DFT results

| Formula | Space group | System | Theory | Remark | Isotropic hyperfine constant a(²⁹Si) [MHz] | Anisotropic ²⁹Si hyperfine constant b (A∥ = a + 2b) [MHz] |
|---|---|---|---|---|---|---|
| 4H-carborundum | #186 | complex formed by substitutional vanadium on the Si site and substitutional Sc on the Si site, 4H polytype, charge -1, spin 1/2, on the quasi-cubic site of Si and the quasi-cubic site of Si, about C1 symmetry, nucleus: Si with 4 C at 1.83 to 1.90 Å, 3.15 Å from the atom with the most spin | PBEsol on HSE06 geometries | the isotropic part lacks core polarization | -40.9 | -1.47 |